Calculated properties

| Formula | Symmetry | Functional | Crystal density [g/cc] | Average nearest-neighbor distance ⟨dNN⟩ [angstrom] | a [angstrom] | Unit-cell parameter b [angstrom] | Lattice constant c [angstrom] | Average Sn-site bond length (6 nearest neighbors) [angstrom] |
|---|---|---|---|---|---|---|---|---|
| CsTlSnCl₅Br | Imm2 | HSE06 | 3.962 | 2.702 | 7.314 | 7.645 | 10.69 | 2.474 |